When Zn in place of one Rh atom 1.8 Å below the Rh(100) surface is calculated with rev-vdW-DF2, the height of Zn above the clean surface's top atoms is -1.87 Å, the displacement of Zn from the lattice site is 0.04 Å, the distance from Zn to the nearest Rh is 2.65 Å, the Bader charge of Zn is 0.49 e and the largest displacement of a host atom is 0.03 Å.